{"compound": "FrK2Cu3P2", "space_group": "R-3m", "method": "r2SCAN+rVV10", "nearest neighbours (Cu–P) [Å]": 2.23, "nearest neighbours (K–P) [Å]": 3.34, "nearest neighbours (Fr–K) [Å]": 3.68}
{"compound": "Pd4ScLa2Sb3", "space_group": "No. 115", "method": "r2SCAN meta-GGA", "nearest neighbours (Pd–Sb) [Å]": 2.62, "nearest neighbours (Sc–Pd) [Å]": 2.72, "nearest neighbours (La–Sb) [Å]": 3.33}
{"compound": "CsTl2CdF5", "space_group": "Immm", "method": "r2SCAN meta-GGA", "nearest neighbours (Cd–F) [Å]": 2.20, "nearest neighbours (Tl–F) [Å]": 2.66, "nearest neighbours (Cs–F) [Å]": 3.22}
{"compound": "CrPt5", "space_group": "Cmmm", "method": "r2SCAN meta-GGA", "nearest neighbours (Cr–Pt) [Å]": 2.70, "nearest neighbours (Pt–Pt) [Å]": 2.73}
{"compound": "RhCo2La6", "space_group": "No. 162", "method": "r2SCAN+rVV10", "nearest neighbours (La–Co) [Å]": 2.75, "nearest neighbours (La–Rh) [Å]": 2.84}
{"compound": "Pb3YbCa2Li3", "space_group": "No. 187", "method": "r2SCAN meta-GGA", "nearest neighbours (Li–Pb) [Å]": 2.83, "nearest neighbours (Li–Ca) [Å]": 3.22, "nearest neighbours (Yb–Pb) [Å]": 3.27}
{"compound": "NpLiBr4", "space_group": "No. 74", "method": "r2SCAN+rVV10", "nearest neighbours (Li–Br) [Å]": 2.70, "nearest neighbours (Np–Br) [Å]": 2.85}
{"compound": "Na3PoS2", "space_group": "No. 72", "method": "r2SCAN+rVV10", "nearest neighbours (Na–S) [Å]": 2.75, "nearest neighbours (Po–S) [Å]": 2.75}